First-principles data

substitutional Cl on the Al site at the Al3Sc(111)/Ru(0001) coincidence interface, interface of 3:13 surface cells, lattices rotated 16.1° relative to each other, Ru strain components 2.7% and 2.7%, one Al atom per 0.87 nm² replaced by the solute at 3.3 Å from the interface by r2SCAN meta-GGA (remark: not checked against measurements; an idealized interface, with no sites tried inside the Ru; the two sides sheared, so it depends on the coverage) => segregation energy from a substitutional site in bulk Al3Sc (negative if bound) -0.76 eV
Si-for-Al substitution at the coincidence-site-lattice interface of Al3Sc(111) with O-terminated α-quartz SiO2(0001), one solute atom per 0.87 nm², matched at 3:4 surface cells, rotated by 30°, SiO2 strained by 1.7% and 1.7% by RPBE (remark: not checked against measurements; an idealized interface, with no sites tried inside the SiO2; the partner has distorted; a lower structure may exist) => segregation energy from a substitutional site in bulk Al3Sc (negative if bound) (most stable site) -0.61 eV